Calculated properties

LiCaAs (space group Pnma) | r2SCAN | C44 48.7 GPa | C55 34.1 GPa | C66 44.0 GPa
Y4PdAl3 (space group P4/mmm, No. 123) | r2SCAN | C11 102 GPa | C12 58.4 GPa | C13 59.7 GPa | C33 89.3 GPa | C44 49.5 GPa | C66 61.0 GPa
Sc6Se5 (space group C2/m, No. 12) | r2SCAN | C46 15.0 GPa
CuZnF5 (space group C2/c, No. 15) | r2SCAN | C11 178 GPa | C12 28.7 GPa | C13 71.7 GPa | C22 143 GPa | C23 48.3 GPa | C33 154 GPa